Computed values

TaCo3Ru4 [Im-3m] (double counting: fixed, bands: r2scan, kelvin: 300) was studied in r2SCAN+DMFT at 300 K with a fixed double counting, paramagnetic, where its paramagnet's gap by DMFT equals 0.0 eV, its paramagnet's largest lasting local moment along one axis by DMFT equals 0.60 μB and its largest instantaneous local moment along one axis by DMFT equals 1.63 μB.